H-transfer step from adsorbed Ir(CH2CHCH2) to the Ir(100) surface, Ir(CH2CHCH2)* → Ir(CH2CHCH)* + H* by harmonic transition-state theory on rev-vdW-DF2 (remark: this method missed its lab check on barriers) -> log10 of the rate constant of the forward reaction in s⁻¹ at 200 °C 10.6, log10 of the rate constant of the forward reaction in s⁻¹ at 300 °C 11.1, log10 of the rate constant of the forward reaction in s⁻¹ at 400 °C 11.4, log10 of the backward rate constant in site⁻¹ s⁻¹ at 300 °C and unit coverages 7.7
the reaction cyclo[C(CH)CHCHCHCH]* → cyclo[C(C)CHCHCHCH]* + H* on Rh(100) by harmonic transition-state theory on r²SCAN+rVV10//rev-vdW-DF2 (remark: the same calculation in rev-vdW-DF2 missed its lab check on barriers) -> log10 of the rate constant of the forward reaction in s⁻¹ at 200 °C 8.9, log10 of the rate constant of the forward reaction in s⁻¹ at 300 °C 9.7, log10 of the rate constant of the forward reaction in s⁻¹ at 400 °C 10.3, log10 of the backward rate constant in site⁻¹ s⁻¹ at 300 °C and unit coverages 6.9